Calculated properties

compound  space group  case  functional  remark  nuclear quadrupole coupling constant CQ of ⁴⁷Ti [MHz]  η
anatase TiO2  I41/amd  Ni on Ti's site, charge +1, spin 1/2, about Cs symmetry, nucleus: Ti with 6 O at 1.81 to 2.17 Å, 2.17 Å from the atom with the most spin  HSE06 hybrid DFT  not checked against measurements; a lower, rearranged state exists  31.7  0.02